According to r²SCAN, K$_5$Na$_{24}$ (space group P$\bar{3}$m1) has a density of 0.97 g/cm^3, an energy relative to the most stable decomposition products of 19 meV/atom, a cohesive energy (E$_{coh}$) of 1.02 eV/atom and a DOS at the Fermi level of 0.51 per eV per atom.
According to r²SCAN, TaCoB (space group Pnma) has a volume per atom of 10.8 Å3/atom.
According to r²SCAN, ordered CaHf$_{0.5}$Ti$_{0.5}$O$_3$ (space group Pc) has a magnetic moment per atom of 0.00 μ_B/atom.
According to GGA-PBEsol, a (201) slab of Hf$_2$TaSi$_2$ (space group P4/mbm) has a work function φ of 4.38 eV.
According to HSE, In$_2$GaBAs$_4$ (space group I$\bar{4}$) has a formation energy of -0.21 eV/atom.
At the HSE level, Sr$_3$Mg$_3$Te$_2$O$_{12}$ (space group Ia$\bar{3}$d) shows a calculated E$_g$^dir of 4.86 eV.
According to r²SCAN, GaNaTe₂ (space group No. 122) has a volume per atom of 33.9 Å3/atom.
According to r²SCAN, a (101) slab of sodium lanthanum titanate (space group Cmcm) has a specific surface energy of 1.04 J/m2.
At the the RPA on formation and cohesion (on r²SCAN's orbitals) level, CaCuGa (space group Pnma) shows a compound formation energy from RPA total energies of -0.33 eV/atom and a cohesive energy E$_{coh}$ from ACFDT-RPA of 2.84 eV/atom.
According to r²SCAN, ThRh$_3$Au$_2$ (space group Cmmm) has a volume per atom of 17.4 Å3/atom.
At the r²SCAN+rVV10 level, Cu$_2$Zn$_2$Ge$_3$I$_{12}$ (space group P$\bar{1}$) shows a magnetic moment per atom of 0.00 μ_B/atom.
At the r²SCAN level, Sr$_7$Mn$_6$O$_{18}$(O$_2$) (space group Amm2) shows a formation energy of -2.54 eV/atom.
According to r²SCAN, Co$_3$Ga$_4$ (space group Amm2) (no spin) has a volume per atom of 12.6 Å3/atom.
At the r²SCAN level, ZnScZr$_2$N$_2$ (space group P6$_3$/mmc) shows a B$_0$ of 154 GPa.
At the r²SCAN+rVV10 level, a (011) slab of AgCuGaAlS$_4$ (space group P222$_1$) shows a specific surface energy of 0.64 J/m2.
According to r²SCAN, Hf$_2$ZnSb$_3$ (space group P$\bar{4}$m2) has a B$_0$ of 98 GPa.
At the r²SCAN+rVV10 level, LiInSn$_2$Sb$_4$ (space group I$\bar{4}$2m) shows a magnetic moment per atom of 0.00 μ_B/atom.
According to r²SCAN, a (101) slab of Ba$_3$GeO$_5$ (space group I4/mcm) (remark: may be polar) has a specific surface energy of 1.01 J/m2.
According to RPBE, a (010) slab of Zn$_{12}$ScZrTi$_4$O$_7$N$_{11}$ (space group Pc) (remark: on (010), C next to Zr, H to O and Zr) has a RPBE activation energy for CH$_4$ dissociation from the gas phase of 0.58 eV, a RPBE energy barrier for CH$_4$ dissociation from the molecularly adsorbed state of 0.77 eV and an E$_{TS}$ for CH$_4$ dissociation in RPBE of 0.58 eV.
At the r²SCAN level, MnNi$_2$ZnN (space group P4/mmm) shows a formation energy of -0.25 eV/atom.
According to G0W0@r²SCAN, DyICl$_2$ (space group C2/m) (remark: 4f levels left out) has a calculated minimum direct gap minus fundamental gap from G0W0, excluding exciton binding of 0.20 eV.
According to r²SCANh, Ca$_{16}$La$_7$Sb$_8$AsO$_{48}$ (space group P1) has a formation energy of -2.78 eV/atom.
According to r²SCAN+rVV10, Lu$_2$SeS$_2$ (space group Pbcn) has a magnetic moment per atom of 0.00 μ_B/atom.
According to RPBE, a (001) slab of Ge$_5$SbTe$_7$ (space group Cm) (remark: relaxed again to a c axis 14% longer than its try's) has a ΔE_H (RPBE) of 0.27 eV, a *OH adsorption energy ΔE from RPBE of 0.41 eV and a RPBE ΔΔE_ads (H − OH) of -0.14 eV.